Simulation summary

| Crystal | Symmetry | System | Functional | Remark | Result |
|---|---|---|---|---|---|
| NaLiTa2O6 | R3 | neutral lithium-site vacancy (V_Li), 40-atom supercell | DFT-PBEsol | - | M_tot per cell 0.993 μ_B; largest local magnetic moment (spin contribution) 0.072 μ_B |
| Cs2IBr | I4/mmm | sulfur atom occupying a bromine lattice site (S_Br), -0.8% biaxial strain in the (001) plane, 1/8 doping | PBE+D3 | - | M_tot per cell 1 μ_B; largest local magnetic moment (spin contribution) 0.817 μ_B |
| InAl2As2Sb | Imm2 | neutral As vacancy (next to 2 Al and 2 In), 30-atom cell | DFT (LDA) | doubtful | M_tot per cell 0.138 μ_B; largest local magnetic moment (spin contribution) 0.028 μ_B |
| trigonal LiNbO3 | - | neutral niobium-site vacancy (V_Nb), 40-atom supercell | DFT-PBEsol | - | M_tot per cell 5 μ_B; largest local magnetic moment (spin contribution) 0.821 μ_B |
| Sn3SiO8 | C2/m | neutral tin-site vacancy (V_Sn) (site 1 of 2), 36-atom supercell | DFT-PBE | - | M_tot per cell 3.998 μ_B; largest local magnetic moment (spin contribution) 0.547 μ_B |
| BaAl2TiO6 | R-3 | nickel atom occupying an aluminum lattice site (Ni_Al), site fraction 1/8 | PW91 | - | M_tot per cell 1 μ_B; largest local magnetic moment (spin contribution) 0.740 μ_B |
| InAl2P3 | P3m1 | neutral aluminum-site vacancy (V_Al) (site 2 of 2), 24-atom supercell | DFT-PBEsol | doubtful | M_tot per cell 0.128 μ_B; largest local magnetic moment (spin contribution) 0.016 μ_B |
| 4H-SnS2 | P63mc | nitrogen atom occupying a sulfur lattice site (N_S) (site 1 of 2), site fraction 1/16 | PBE+D3(BJ) | - | M_tot per cell 1.002 μ_B; largest local magnetic moment (spin contribution) 0.525 μ_B |
| chalcopyrite LiInTe2 | I-42d | Sn substituting for In, 1 in 8 | DFT-PBEsol | doubtful | M_tot per cell 0.090 μ_B; largest local magnetic moment (spin contribution) 0.014 μ_B |
| Si2CO6 | C2 | neutral hydrogen at an interstitial site (H_i), 36-atom supercell | DFT-PBEsol | - | M_tot per cell 1 μ_B |
| VCr2AlO6 | R3 | gallium atom occupying an aluminum lattice site (Ga_Al), site fraction 1/4 | DFT-r2SCAN | not the ground state | M_tot per cell 32 μ_B; largest local magnetic moment (spin contribution) 2.457 μ_B |
| LaYO3 | P-3m1 | phosphorus atom occupying an oxygen lattice site (P_O) (next to 4 Y), site fraction 1/18 | r2SCAN+D3(BJ)-ATM | - | M_tot per cell 1 μ_B; largest local magnetic moment (spin contribution) 0.389 μ_B |
| Zr3GeO8 | I-42m | neutral zirconium-site vacancy (V_Zr) (4-fold site), 24-atom supercell | AM05 | - | M_tot per cell 4 μ_B; largest local magnetic moment (spin contribution) 0.549 μ_B |
| MgZnO2 | Cm | nitrogen atom occupying an oxygen lattice site (N_O) (site 5 of 6), doped with 16.7% nitrogen | DFT-PBE | - | M_tot per cell 1 μ_B; largest local magnetic moment (spin contribution) 0.544 μ_B |
| Mg4GeSiO8 | P3m1 | silver atom occupying a magnesium lattice site (Ag_Mg) (site 2 of 2), doped with 12.5% silver | DFT-PBE | - | M_tot per cell 1 μ_B; largest local magnetic moment (spin contribution) 0.455 μ_B |
| vacancy-ordered double perovskite Cs2PtI6 | - | tellurium atom occupying an iodine lattice site (Te_I), doped with 16.7% tellurium | DFT-PBEsol | doubtful | M_tot per cell 0.251 μ_B; largest local magnetic moment (spin contribution) 0.083 μ_B |